Task: estimate the HSE06 result for trigonal PbSbAsO6 (P-31c, no. 163) (remark: doubtful: it includes the strain energy of another functional's geometry).
Answer: energy of mixing from PbAs2O6 and PbSb2O6 in the P-31m structure 12.95 meV/atom